Simulation summary

crystal	space group	system	functional	remark	electron effective mass [m_e]
ordered Cs0.5Na0.5Br	P4/nmm, tetragonal	(001) in-plane biaxial strain of +1.5%	r2SCAN meta-GGA	-	0.37
RbMgLiTe2	I-4m2	-	r2SCAN meta-GGA	-	0.23
NaInHfF6	P312	-	r2SCAN meta-GGA	-	0.73
GeO2	Ama2	-	DFT (PBEsol)	-	0.50
monoclinic benzene (C6H6)	-	-	HSE06+D3	-	1.42
Te2O2SeS	Pm	-2% biaxial strain in the (001) plane	rev-vdW-DF2	doubtful: it relaxed to a cell whose proportions differ from the given one's by over 8%	0.39
C16F8I2	P21/c, monoclinic	at a pressure of 8 GPa	HSE06+D3(BJ)	-	1.97
Na3P	Pm-3m, cubic	-	optB88-vdW	-	0.18